First-principles data

gas-phase reaction CoCp(CO)(NCMe) → CoCp(NCMe) + CO, NCMe: acetonitrile
functional: PBE0-D3(BJ)
remark: a ground state's spin is unsure
Co-C bond length to the leaving ligand in the reactant: 1.718 Å
total Mayer-Wiberg bond order to the leaving ligand: 1.06
relaxed force constant of the breaking bond: 350 N/m
q$_{Bader}$(leaving ligand) in the reactant: -0.26 e
non-ZPE-corrected dissociation energy to fragments in their unrelaxed geometries: 143 kJ mol⁻¹

gas-phase reaction Co(vtms)(CO)2(NO) → Co(vtms)(CO)(NO) + CO, vtms: vinyltrimethylsilane
functional: PBE0-D3(BJ)
Co-C bond length to the leaving ligand in the reactant: 1.786 Å
total Mayer-Wiberg bond order to the leaving ligand: 0.71
relaxed force constant of the breaking bond: 242 N/m
q$_{Bader}$(leaving ligand) in the reactant: -0.16 e
non-ZPE-corrected dissociation energy to fragments in their unrelaxed geometries: 173 kJ mol⁻¹